Simulation summary

crystal, case, functional, remark, log10 k_des (k_des in s⁻¹) for desorption of the intact molecule at 150 °C
bare Ru(0001), "tetrakis(tert-butoxo)hafnium adsorbed on a full inhibitor layer of butanethiol (bound by BuSH → C4H9S* + ½ H2; 5.7 per nm²), less one molecule per cell,, 1.57 nm² cell", transition-state theory on r2SCAN+rVV10, not checked against measurements; with estimated vibrations, 12.3